The (100) face of TiMo8 in I4/mmm (9.4 Å film) was studied in r2SCAN meta-GGA, where its theoretical electronic band gap equals 0.00 eV.
Within HSE12, the (11-20) surface of LaAg2Sn in P63/mmc (11.9 Å film) is found to have a theoretical electronic band gap of 0.00 eV.
A neutral hydrogen interstitial defect in In4GaAlAs6 in Pm (24-atom cell) was studied in r2SCAN meta-GGA, where its max. displacement of host atoms equals 0.504 Å.
A (001) slab of Ti3SiC (about 12 Å thick (on the ordered crystal's own axes), with Ta for the outermost Ti) was studied in r2SCAN meta-GGA, where its WF equals 4.21 eV.
A neutral lithium interstitial defect in Ge5Si in R32 (48-atom cell, Ge-rich) was studied in BEEF-vdW (remark: doubtful: it includes the strain energy of another functional's geometry), where its formation energy equals 0.39 eV.
Within r2SCAN meta-GGA, the (10-10) face of Pt2NiAl4 in R-3m (3.6 Å film) is found to have a WF of 4.17 eV.
Within optB86b-vdW, a neutral Ru vacancy (next to 4 Nb and 4 Ti) in Ti3TaNb2Ru6 in P-3m1 (36-atom cell) is found to have an electronic density of states near the Fermi level (within about 0.4 eV) of 0.923 states/eV per atom.
The (0001) face of Ir2In3 in P-3m1 (5.5 Å film) was studied in r2SCAN meta-GGA (remark: doubtful), where its electronic density of states near the Fermi level (within about 0.2 eV) equals 0.692 states/eV per atom.
Within r2SCAN+D3(BJ), W2S3Te in P2/m is found to have a m_e* of 0.55 m₀.
The (100) face of Cs2MgCl4 in I4/mmm (5.1 Å film) was studied in MVS, where its theoretical smallest direct gap equals 6.215 eV.
Within HSE06 hybrid DFT, a (11-20) slab of Cs2KI3 (about 10 Å thick ({110} on the underlying cubic axes)) is found to have a theoretical smallest direct gap of 4.511 eV.
Within HSE06 hybrid DFT, the (001) face of SrGeSe3 in C2/m (14.1 Å film) is found to have a CBM depth below vacuum of 3.21 eV.
The (10-10) surface of Li3PrSb2 in P-3m1 (3.9 Å film) was studied in GGA-PBEsol, where its surface energy per unit area equals 0.97 J m-2.
Within GGA-PBEsol, CsSrTeF in P4/nmm is found to have a hole conductivity effective mass (directional harmonic mean) of 1.026 m₀, a Voigt–Reuss–Hill shear modulus of 8.93 GPa, an E_VRH of 24.19 GPa, a C11 of 34.53 GPa, a C12 of 24.47 GPa and a C13 of 18.97 GPa.
Substitutional cobalt on the titanium site in titania-II (25% Co) was studied in WC, where its net magnetic moment of the simulation cell (spin only) equals 1 μ_B and its maximum spin magnetic moment on a single atom equals 0.642 μ_B.
TaMo4S10 in Cm was studied in SG4, where its electronic density of states near the Fermi level (within about 0.4 eV) equals 0.236 states/eV per atom.